Simulation summary

1. amorphous HfO2 surface with an OH density of 6.7 nm⁻², reaction C4H12NSi* + H2 → C4H13NSi + H* at a full inhibitor layer of bis(dimethylamino)dimethylsilane (bound by SiMe2(NMe2)2 + H* → SiC4H12N* + C2H7N; 1.7 per nm²), surface cell area 1.19 nm², p = 10 Pa: transition-state theory on optB88-vdW//r2SCAN+rVV10 (remark: r2SCAN+rVV10 missed its lab check on layers' densities and losses; from a constrained structure, not a true saddle; one patch of a glass that a learned potential made; with estimated vibrations) log10 of the net rate per site in s⁻¹, ignoring competing reactions (150 °C) -29.8, log10 of the net rate per site in s⁻¹, ignoring competing reactions (250 °C) -23.7, log10 of the net rate per site in s⁻¹, ignoring competing reactions (350 °C) -19.6, log10 of the net rate per site in s⁻¹, ignoring competing reactions (450 °C) -16.7